Simulation summary

## MnPdAs in #189, neutral Mn vacancy
r2SCAN results
change in net spin moment caused by a single vacancy: -5.12 μ_B

## BaNb2V2O11 in #166, neutral O vacancy
r2SCAN results
change in net spin moment caused by a single vacancy: 0.00 μ_B

## InWO4 in P2/c, neutral O vacancy
r2SCAN results
change in net spin moment caused by a single vacancy: 0.00 μ_B

## Hf2Si in #140, neutral Hf vacancy
LDA results
change in net spin moment caused by a single vacancy: 0.00 μ_B

## LiGd2RuO6 in P21/c, neutral O vacancy
r2SCAN results
change in net spin moment caused by a single vacancy: 1.2 μ_B

## α-SnS in Pnma, neutral Sn vacancy
r2SCAN+rVV10 results
change in net spin moment caused by a single vacancy: 0.00 μ_B

## Pb2SiSe4 in #14, neutral Se vacancy
r2SCAN+rVV10 results
change in net spin moment caused by a single vacancy: 0.00 μ_B

## Al2VO5 in #15, neutral Al vacancy
r2SCAN results
change in net spin moment caused by a single vacancy: 1 μ_B

## monoclinic Ba2TiO4, neutral Ti vacancy
r2SCAN results
change in net spin moment caused by a single vacancy: 0.00 μ_B

## Sc6TcPd5 in Cmmm, neutral Sc vacancy
PBEsol results
change in net spin moment caused by a single vacancy: 0.00 μ_B

## MgS in F-43m, neutral S vacancy
r2SCAN results
change in net spin moment caused by a single vacancy: 0.00 μ_B

## α-Zn2V2O7 in C2/c, neutral V vacancy
r2SCAN results
change in net spin moment caused by a single vacancy: 1 μ_B

## SrCaSn in Pnma, neutral Ca vacancy
r2SCAN results
remark: unsure
change in net spin moment caused by a single vacancy: 0.00 μ_B

## Ba2SmInSe5 in #36, neutral Se vacancy
r2SCAN+rVV10 results
remark: 4f moments left out
change in net spin moment caused by a single vacancy: 0.00 μ_B

## NaTb3Se4 in #221, neutral Se vacancy
r2SCAN+rVV10 results
remark: 4f moments left out
change in net spin moment caused by a single vacancy: 0.00 μ_B

## LaRhGe2 in #63, neutral La vacancy
r2SCAN results
change in net spin moment caused by a single vacancy: 0.00 μ_B